Computed values

Ba1 Na1 O6 Sn1 Ta1 (space group #216) by HSE06 => magnetization M 0.00 Bohr magnetons per atom